When a S-vacancy complex (V_Si–S_Si) in diamond cubic Si (Fd-3m) (charge +1, spin 1/2, about Cs symmetry, nucleus: Si with 4 Si at 2.35 to 2.36 Å, 3.83 Å from the atom with the most spin, mean of 2 alike) is calculated with DD-PBE0 on HSE06 geometries (remark: the isotropic part lacks core polarization), the A_iso(²⁹Si) is -25.7 MHz and the axial component b of the ²⁹Si hyperfine tensor (A∥ = a + 2b) is -4.76 MHz.

We ran HSE06 ΔSCF on r2SCAN+rVV10 geometries on a surface O atom (bonded to 3 Al, and to Zn of the adsorbate; 0.2 Å below the adsorbate-free surface's top heavy atom) beside intact adsorbed ZnEt2 on bare (0001) surface of α-Al2O3 (surface concentration Γ = 0.73 nm⁻²) (remark: its lab check passed, but had no case like this; at best metastable, as a reacted form is lower) and found that its O 1s XPS binding energy referred to the vacuum level of the surface before adsorption and calibrated to a single measured peak is 535.84 eV and its EB(O 1s) − EB(substrate O 1s) is 0.60 eV.